Q: What does r²SCAN+rVV10 give for the point defect Y_Hf in Hf₄AlP (hafnium aluminum phosphide) (P4/mcc) (1/16 substitution)?
A: The density of states within about 0.4 eV of the Fermi energy is 0.629 states/eV per atom.

Task: estimate the r²SCAN result for MgZr₃Pt₂PdAl₂ (Cm).
Answer: density of states within about 0.4 eV of the Fermi energy 0.523 states/eV per atom

Task: estimate the WC result for the neutral point defect Te_Se (next to 2 Mo and 1 Nb) in a sheet of NbMo₂Se₄Te₂ (27-atom supercell).
Answer: density of states within about 0.4 eV of the Fermi energy 0.540 states/eV per atom

Q: What does PBEsol give for SrNi₁₀Au₂B₆ (strontium nickel gold boride) (P1) (distant pair)?
A: The density of states within about 0.4 eV of the Fermi energy is 0.468 states/eV per atom and the binding energy E_b of the defect pair (negative for attraction) is 0.042 eV.

Task: estimate the SOGGA result for Sc substituting for Nb (next to 2 Al, 6 Mo and 6 Nb) in Nb6Mo5Al (C2/m) (1 in 12).
Answer: density of states within about 0.4 eV of the Fermi energy 0.700 states/eV per atom

Task: estimate the vdW-DF2 result for the point defect Pb_Mg in intermetallic MgRh₂Pt (P4/mmm) (1/8 substitution).
Answer: density of states within about 0.4 eV of the Fermi energy 0.875 states/eV per atom

Q: What does HSE06 give for P substituting for As in Zr3CAs (Cmcm) (1 in 6)?
A: The density of states within about 0.4 eV of the Fermi energy is 0.327 states/eV per atom.

Task: estimate the HSE06 result for the neutral point defect Nb_Ru in intermetallic NbRuIr₂ (P4/mmm) (32-atom supercell).
Answer: density of states within about 0.4 eV of the Fermi energy 0.491 states/eV per atom